{"compound": "BaAlBTiO6", "space_group": "R3", "method": "PBEsol", "remark": "doubtful: it includes the strain energy of another functional's geometry", "energy of mixing from BaB2TiO6 and BaAl2TiO6 in the R-3 structure [meV/atom]": 69.72}